First-principles data

Calculations on Cd1 Ga5 in P-6m2 with PET-MAD-S 1.6 (machine-learned potential) yield a volume of 18.7 Å³ per atom.
With MS2, we obtain for NbMo in Pm-3m a density of states within about 0.2 eV of the Fermi level of 0.572 states/eV per atom, a mean Fermi velocity of 8.558 10⁵ m/s, a shear modulus (Hill average) of 86.56 GPa, a Young's modulus (Hill average) of 230.3 GPa, an elastic constant C11 of 395.3 GPa and an elastic constant C12 of 141.9 GPa.
Calculations on Hg1 Na3 in Fm-3m (at 3 GPa) with PET-OMat-S (machine-learned potential) (remark: without LO-TO splitting) yield a highest zone-center phonon frequency of 169 cm⁻¹.
Calculations on Cd1 Se2 Zn1 in P3m1 with PBEsol (remark: without LO-TO splitting) yield a highest zone-center phonon frequency of 209 cm⁻¹.
Calculations on an atomically thin sheet of tungsten disulfide with PBE yield a mean distance to the nearest neighbour of 2.428 Å, a height between the outermost atoms of 3.496 Å, a lattice constant a of 3.198 Å, a lattice constant b of 5.722 Å and a mean distance from the S site to its 3 nearest neighbours of 2.453 Å.
With HSE06, we obtain for Mn1 Se2 Zn1 in Cm a net magnetic moment of 0.00 μB per atom.
Calculations on TiAl3 in Pmm2 with r2SCAN yield a volume of 16.0 Å³ per atom.
With r2SCAN, we obtain for GeScSbSe4 in I-4m2 (+2.4% uniaxial strain along [001]) an energy relative to the unstrained cell of 4.899 meV/atom and a uniaxial stress, positive in tension of 2.502 GPa.
With r²SCAN+D3(BJ), we obtain for rock-salt magnesium oxide a density of 3.680 g/cm³, a mean distance to the nearest neighbour of 2.087 Å, a lattice constant a of 4.175 Å and a mean distance from the Mg site to its 2 nearest neighbours of 2.087 Å. Experimentally, MgO (Fm-3m) has a density of 3.58 g/cm³ (magnesia) and a = 4.213 Å (face-centred cubic).
With LDA, we obtain for Au1 Pd1 Sn2 in P-3m1 a volume of 20.5 Å³ per atom.
With rev-vdW-DF2, we obtain for Cr2 S1 Se1 in P4mm (on the lattice of Fe2SSe) a calculated band gap of 0.00 eV.
With SevenNet-l3i5 (machine-learned potential), we obtain for Cs2 Pt3 S2 Se2 in Fmm2 (+3% uniaxial strain along [100], other dimensions held) an energy relative to the unstrained cell of 4.063 meV/atom and a uniaxial stress, positive in tension of 1.419 GPa.
With LDA, we obtain for C1 O1 Ti2 in R-3m (+2% biaxial strain in the (11-20) plane) a density of states within about 0.2 eV of the Fermi level of 0.423 states/eV per atom.
With PET-OMat-S (machine-learned potential), we obtain for Hf6 O1 in P-31c (+2% biaxial strain in the (0001) plane) an energy relative to the unstrained cell of 10.87 meV/atom and a mean in-plane stress, positive in tension of 4.183 GPa.
With PBE+D3(BJ), we obtain for Mo4 S5 Se3 in Pm (+0.8% biaxial strain in the (001) plane) a volume of 18.4 Å³ per atom.
Calculations on CuZn2O3 in P3m1 (P3m1 order with 17% unlike pairs) with SevenNet-0 (machine-learned potential) yield a formation energy of -1.13 eV per atom.